Calculated properties

mBEEF run on Y2Se3 (C2/c) (remark: doubtful: it includes the strain energy of another functional's geometry) finished: ΔEf = -2.10 eV atom⁻¹